Calculated properties

## zinc silicate (space group I-42m, No. 121)
MACE-MPA-0 (machine-learned potential) results
E_form: -2.18 eV atom⁻¹
measured: Zn2SiO4 (R-3): formation enthalpy -1636.7 kJ/mol (298 K)

## Al4BP5 (space group R3m, No. 160)
DFT-PBEsol results
E_form: -0.38 eV atom⁻¹

## calcium nitride bromide (space group R-3m, No. 166)
DFT (LDA) results
E_form: -2.05 eV atom⁻¹

## TiLa2CaO6 (space group C2/m, No. 12)
DFT (r2SCAN) results
E_form: -3.56 eV atom⁻¹

## SnGaZn5 (space group P4/mmm, No. 123)
PET-OMAD-S (machine-learned potential) results
E_form: 0.11 eV atom⁻¹

## Sr4PdPt3As4 (space group C2)
rSCAN results
remark: doubtful: it includes the strain energy of another functional's geometry
E_form: -1.13 eV atom⁻¹

## RuTa5 (space group Cmmm, No. 65)
DFT (r2SCAN) results
E_form: -0.20 eV atom⁻¹

## TlZr2 (space group I4/mmm, No. 139)
MS1 results
E_form: -0.22 eV atom⁻¹

## Y2LuInO (space group P4/mmm)
DFT (LDA) results
E_form: -1.66 eV atom⁻¹

## Si5Sn (space group I-4m2, No. 119)
PET-MAD-S 1.6 (machine-learned potential) results
E_form: 0.10 eV atom⁻¹

## Sc3S (space group Cmcm)
rMS-RPBEl results
remark: doubtful: it includes the strain energy of another functional's geometry
E_form: -0.85 eV atom⁻¹

## Sc2TiGa (space group P4/mmm)
SevenNet-l3i5 (machine-learned potential) results
E_form: -0.24 eV atom⁻¹

## InPdHfMg (space group F-43m, No. 216)
DFT (r2SCAN) results
E_form: -0.40 eV atom⁻¹

## ReTi2B2 (space group P4/mbm, No. 127)
hybrid DFT (HSE06) results
E_form: -0.97 eV atom⁻¹

## costibite (cobalt antimony sulfide)
DFT (r2SCAN) results
E_form: -0.38 eV atom⁻¹

## PtSr2O4 (space group Imma, No. 74)
DFT (r2SCAN) results
E_form: -1.96 eV atom⁻¹

## ordered Ba0.5Sr0.5In0.75Ga0.25Al (space group I4mm, No. 107)
r2SCAN+D3(BJ)+SOC results
remark: doubtful: it includes the strain energy of another functional's geometry
E_form: -0.42 eV atom⁻¹

## Ga2Al4N3As3 (space group P3m1)
DFT (r2SCAN) results
E_form: -0.49 eV atom⁻¹

## CuTi4Sc (space group P4/mmm, No. 123)
r2SCAN+SOC results
E_form: -0.01 eV atom⁻¹

## ordered Hf0.5Ti0.5IrAgGa (space group P-4m2, No. 115)
hybrid DFT (HSE06) results
E_form: -0.46 eV atom⁻¹

## Sr3GeO5 (space group P-43m)
DFT (r2SCAN) results
E_form: -2.73 eV atom⁻¹

## Ca2SF2 (space group I4/mmm, No. 139)
DFT-PBEsol results
E_form: -3.16 eV atom⁻¹

## K3NaN4I2 (space group Cm)
hybrid DFT (HSE06) results
E_form: -0.56 eV atom⁻¹

## ZnBe5O6 (space group P31m, No. 157)
DFT (r2SCAN) results
E_form: -2.72 eV atom⁻¹

## CaMg6Sc (space group P-6m2)
DFT (LDA) results
remark: doubtful: it includes the strain energy of another functional's geometry
E_form: -0.04 eV atom⁻¹

## ordered HfSi0.75Ge0.25 (space group Pm, No. 6)
DFT (r2SCAN) results
E_form: -0.81 eV atom⁻¹

## BiAgCaO4 (space group I-4, No. 82)
DFT-PBEsol results
E_form: -1.10 eV atom⁻¹

## Mn8B3C (space group P422)
LAK results
remark: doubtful: it includes the strain energy of another functional's geometry
E_form: 0.45 eV atom⁻¹

## ZnAgKS2 (space group P2/c, No. 13)
DFT (LDA) results
E_form: -0.80 eV atom⁻¹

## RuIr (space group R-3m, No. 166)
DFT (r2SCAN) results
E_form: -0.01 eV atom⁻¹

## Th4N4BrCl3 (space group I4mm)
DFT (r2SCAN) results
E_form: -2.40 eV atom⁻¹

## Mg4La2AlInO2 (space group I4/mmm)
hybrid DFT (HSE06) results
E_form: -1.11 eV atom⁻¹